Simulation summary

- KMgP [P4/nmm], substitutional Ba on the K site (BaK), 1 of 8 replaced: GGA-PBEsol (remark: doubtful) total spin magnetic moment of the cell 0.246 μB, max. atomic spin moment ms 0.012 μB
- Ge3N4 [I-43d], neutral F interstitial, 28-atom cell: GGA-PBEsol (remark: doubtful) total spin magnetic moment of the cell 1 μB
- WMoO6 [P4mm], substitutional N on the O site (NO) (next to 1 W), 16.7% N substitution: GGA-PBEsol total spin magnetic moment of the cell 1 μB, max. atomic spin moment ms 0.582 μB
- LuAP [R3c], substitutional Cd on the Al site (CdAl), 25% Cd substitution: GGA-PBEsol total spin magnetic moment of the cell 0.998 μB, max. atomic spin moment ms 0.098 μB
- Na4AgCl5 [Immm], substitutional Se on the Cl site (SeCl) (site 2 of 3), 1 of 15 replaced: GGA-PBE total spin magnetic moment of the cell 1 μB, max. atomic spin moment ms 0.186 μB
- Ga2SeS [P-6m2], Sn substituting for Ga (next to 1 Ga and 3 Se), 1 in 16: PBE+D3(BJ) (remark: doubtful: the moment doesn't fit the electron count, so bands are partly filled on this k-mesh) total spin magnetic moment of the cell 0.541 μB, max. atomic spin moment ms 0.030 μB
- Ti2Pt2SiGe [P-4m2], Ir substituting for Pt, 1 in 8: r²SCAN (remark: doubtful: the moment doesn't fit the electron count, so bands are partly filled on this k-mesh) total spin magnetic moment of the cell 0.776 μB, max. atomic spin moment ms 0.096 μB
- K3NbO8 [I-42m], neutral missing K atom (VK) (12-fold site), 24-atom supercell: r2SCAN+rVV10 total spin magnetic moment of the cell 1 μB, max. atomic spin moment ms 0.112 μB
- O3-potassium chromium disulfide, substitutional Sr on the K site (SrK), 1 of 7 replaced: LDA+U total spin magnetic moment of the cell 22 μB, max. atomic spin moment ms 3.314 μB
- γ-nickel(II) orthosilicate, substitutional Ga on the Si site (GaSi), 25% Ga substitution: r²SCAN total spin magnetic moment of the cell 15 μB, max. atomic spin moment ms 1.626 μB
- YAl3In2N6 [P3m1], O substituting for N (site 1 of 6), 1 in 24: LDA (remark: doubtful) total spin magnetic moment of the cell 0.001 μB, max. atomic spin moment ms 0.000 μB
- Y2Sc3InN6 [Pm], neutral missing N atom (VN) (site 6 of 6), 36-atom supercell: GGA-PBE (remark: doubtful: the moment doesn't fit the electron count, so bands are partly filled on this k-mesh) total spin magnetic moment of the cell 0.852 μB, max. atomic spin moment ms 0.056 μB
- calcium iridate [Cmcm], substitutional Ta on the Ir site (TaIr), 1 of 6 replaced: r²SCAN (remark: doubtful) total spin magnetic moment of the cell 3.796 μB
- CdSnF6 [R-3], substitutional Al on the Sn site (AlSn), 1 of 4 replaced: GGA-PBE total spin magnetic moment of the cell 1 μB, max. atomic spin moment ms 0.117 μB
- β-cristobalite silicon dioxide [I-42d], neutral Cu in an interstitial position (Cu_i), +1% biaxial strain in the (001) plane, 24-atom supercell: GGA-PBE total spin magnetic moment of the cell 0.964 μB, max. atomic spin moment ms 0.237 μB
- MnBiS2Cl [C2/m], neutral S on the Cl site (SCl), 30-atom supercell: GGA-PBEsol total spin magnetic moment of the cell 29 μB, max. atomic spin moment ms 4.222 μB
- MgZn5O6 [P3m1], substitutional N on the O site (NO) (site 3 of 6), 5.56% N substitution: GGA-PBE total spin magnetic moment of the cell 1 μB, max. atomic spin moment ms 0.450 μB
- Fe2PCl, Si substituting for P in a sheet, 11.1% Si: WC (remark: doubtful: differences from other cells or methods may come from unequal k-meshes, smearings or other settings) total spin magnetic moment of the cell 39.12 μB, max. atomic spin moment ms 2.071 μB
- YLuTa2O8 [C2], neutral Ta interstitial (Ta_i), 24-atom supercell: r²SCAN total spin magnetic moment of the cell 1 μB, max. atomic spin moment ms 0.320 μB
- graphite (carbon) [P63/mmc], neutral vacancy (VC) (site 2 of 2), 36-atom supercell: SCC-DFTB+LJ (tight binding) (remark: doubtful: the moment doesn't fit the electron count, so bands are partly filled on this k-mesh) total spin magnetic moment of the cell 1.667 μB, max. atomic spin moment ms 0.389 μB
- In3GaSe3S [P3m1], neutral Ga on the S site (GaS), 32-atom supercell: PBE+D3(BJ) (remark: doubtful: the moment doesn't fit the electron count, so bands are partly filled on this k-mesh) total spin magnetic moment of the cell 0.556 μB, max. atomic spin moment ms 0.069 μB
- GaBP2 [P-4m2], substitutional Fe on the Ga site (FeGa), 1 of 8 replaced: RPBE total spin magnetic moment of the cell 1.003 μB, max. atomic spin moment ms 1.013 μB
- InAl3Ga2N6 [Cm], substitutional Pb on the In site (PbIn), 1 of 4 replaced: r²SCAN total spin magnetic moment of the cell 1 μB, max. atomic spin moment ms 0.196 μB
- Zn2SSe [P3m1], neutral missing Zn atom (VZn) (next to 1 S and 3 Se), -3% biaxial strain in the (0001) plane, 36-atom supercell: GGA-PBE (remark: doubtful) total spin magnetic moment of the cell 0.249 μB, max. atomic spin moment ms 0.039 μB